Computed values

Q: What does DFT-PBEsol give for YLuO3 in P3m1 (biaxial ε∥ = +3.6%, (0001) plane)?
A: The V/N is 13 Å³ per atom.